We ran r²SCAN on monoclinic In3Sr2Ge [Cm] and found that its elastic stiffness constant C11 is 70.1 GPa, its elastic stiffness constant C12 is 27.2 GPa, its elastic stiffness constant C13 is 18.5 GPa, its elastic stiffness constant C22 is 70.3 GPa, its elastic stiffness constant C23 is 37.3 GPa and its elastic stiffness constant C33 is 63.3 GPa.

When BiVS2 [P-1] is calculated with r²SCAN, the elastic stiffness constant C45 is -0.1 GPa, the elastic stiffness constant C46 is 0.6 GPa and the elastic stiffness constant C56 is -1.5 GPa.

When La5P4O [I4] is calculated with r²SCAN+rVV10, the elastic stiffness constant C16 is -11.5 GPa.

When Ca2MgRuO6 [P21/c] is calculated with r²SCAN, the elastic stiffness constant C44 is 96.1 GPa, the elastic stiffness constant C55 is 75.9 GPa, the elastic stiffness constant C66 is 66.5 GPa, the elastic stiffness constant C15 is -0.1 GPa, the elastic stiffness constant C25 is 2.3 GPa and the elastic stiffness constant C35 is -8.0 GPa.

We ran r²SCAN on monoclinic RhCuSr3O6 [C2/c] and found that its elastic stiffness constant C11 is 169 GPa, its elastic stiffness constant C12 is 78.6 GPa, its elastic stiffness constant C13 is 78.5 GPa, its elastic stiffness constant C22 is 171 GPa, its elastic stiffness constant C23 is 61.3 GPa and its elastic stiffness constant C33 is 208 GPa.

When hexagonal Al3FeTa2 [P63/mmc] is calculated with r²SCAN, the elastic stiffness constant C11 is 338 GPa, the elastic stiffness constant C12 is 91.1 GPa, the elastic stiffness constant C13 is 90.8 GPa, the elastic stiffness constant C33 is 329 GPa and the elastic stiffness constant C44 is 125 GPa.

We ran r²SCAN on cubic Sn12Au4Ca [Im-3] and found that its elastic stiffness constant C11 is 101 GPa, its elastic stiffness constant C12 is 52.1 GPa and its elastic stiffness constant C44 is 16.4 GPa.

We ran r²SCAN on Ti4VZn [C2/m] and found that its elastic stiffness constant C11 is 154 GPa, its elastic stiffness constant C12 is 107 GPa, its elastic stiffness constant C13 is 82.2 GPa, its elastic stiffness constant C22 is 174 GPa, its elastic stiffness constant C23 is 76.9 GPa and its elastic stiffness constant C33 is 188 GPa.

We ran r²SCAN on HfZrTiPd4As4 [Pm] and found that its elastic stiffness constant C46 is -1.9 GPa.

When monoclinic Y2S3 [C2/m] is calculated with r²SCAN+rVV10, the elastic stiffness constant C11 is 108 GPa, the elastic stiffness constant C12 is 26.7 GPa, the elastic stiffness constant C13 is 31.3 GPa, the elastic stiffness constant C22 is 113 GPa, the elastic stiffness constant C23 is 32.6 GPa and the elastic stiffness constant C33 is 83.3 GPa.

We ran r²SCAN on orthorhombic ZrCa2S4 [Pbam] and found that its elastic stiffness constant C11 is 105 GPa, its elastic stiffness constant C12 is 49.6 GPa, its elastic stiffness constant C13 is 35.6 GPa, its elastic stiffness constant C22 is 78.2 GPa, its elastic stiffness constant C23 is 45.3 GPa and its elastic stiffness constant C33 is 125 GPa.

We ran r²SCAN on KCu3P3O8F6 [C2/c] and found that its elastic stiffness constant C44 is 20.6 GPa, its elastic stiffness constant C55 is 14.9 GPa, its elastic stiffness constant C66 is 11.9 GPa, its elastic stiffness constant C15 is 6.4 GPa, its elastic stiffness constant C25 is 3.3 GPa and its elastic stiffness constant C35 is -1.0 GPa.

When TlMo3Te3 [P63/m] is calculated with r²SCAN+rVV10, the elastic stiffness constant C11 is 51.8 GPa, the elastic stiffness constant C12 is 22.5 GPa, the elastic stiffness constant C13 is 25.9 GPa, the elastic stiffness constant C33 is 197 GPa and the elastic stiffness constant C44 is 27.1 GPa.

We ran r²SCAN on BaSrPt2Ga4 [Amm2] and found that its elastic stiffness constant C11 is 98.0 GPa, its elastic stiffness constant C12 is 65.1 GPa, its elastic stiffness constant C13 is 41.3 GPa, its elastic stiffness constant C22 is 132 GPa, its elastic stiffness constant C23 is 36.6 GPa and its elastic stiffness constant C33 is 79.4 GPa.

When orthorhombic Ga2NiMg [Cmcm] is calculated with r²SCAN, the elastic stiffness constant C11 is 154 GPa, the elastic stiffness constant C12 is 53.1 GPa, the elastic stiffness constant C13 is 90.0 GPa, the elastic stiffness constant C22 is 157 GPa, the elastic stiffness constant C23 is 63.3 GPa and the elastic stiffness constant C33 is 132 GPa.

We ran r²SCAN on tetragonal ReNaO4 [I41/a] and found that its elastic stiffness constant C16 is 0.0 GPa.